Calculated properties

3-atom Ru cluster on TiN(111), with a full layer of O in the places of the next N, and H on one O in three, unreacted adsorbed state
functional: RPBE
remark: the same calculation in r2SCAN+rVV10 missed its lab check; rests on an intact structure that is metastable against reacting with the surface; its magnetic state differs between methods; an idealized termination
energy of the heaped or upright form less the flat-lying form: -1.38 eV